First-principles data

Task: estimate the r2SCAN result for the Mg-C pair (Mg on Ru's site and interstitial C) in Ru in P63/mmc (96-site supercell, 2.11 Å apart, sharing 4 host neighbours, C beside 5 Ru).
Answer: change in total relaxation volume on association of the two defects -0.8 Å^3, max. displacement of a matrix atom 0.13 Å, Mg Bader charge 1.55 e, d$_{min}$(Mg-Ru) 2.59 Å, displacement of Mg from the ideal lattice site 0.14 Å and C Bader charge -0.95 e